{"formula": "amorphous SiO2 with 4.1 OH per nm²", "case": "reaction [C7H17NO2Si]H* + Ru(EtCp)2 → [C7H17NO2Si]Ru(EtCp)* + EtCpH (Ru(EtCp)2 = bis(ethylcyclopentadienyl)ruthenium) at a full inhibitor layer of (3-aminopropyl)triethoxysilane (bound by APTES + H* → SiC7H18NO2* + C2H6O; 1.4 per nm²), 1.45 nm² cell", "xc": "r2SCAN+rVV10", "remark": "not checked against measurements; an unconfirmed saddle; one patch of a glass that a learned potential made; the slab has a lower form", "apparent barrier (transition state vs. separated reactants) [eV]": 1.71, "activation barrier relative to the adsorbed state [eV]": 2.58}
{"formula": "amorphous InGaZnO4 with a low mass density of 5.53 g cm⁻³", "case": "In atom (bonded to 6 O; 3.66 Å from the defect) at an O vacancy holding one H (charge -1; as H on metal; the missing O was bonded to 3 In and 1 Ga; nearest metals Ga at 1.9 Å, In at 2.6 Å, In at 2.7 Å, In at 3.1 Å and Ga at 3.2 Å)", "xc": "HSE06 on r2SCAN geometries", "remark": "such values missed their lab check, which had only other elements; a learned potential made the glass; metals trap two of the electrons, and in HSE06 such forms are almost never as stable as charge +1; includes a lasting rearrangement of the glass", "¹¹⁵In quadrupole coupling C_Q (eQV_zz/h) [MHz]": 260}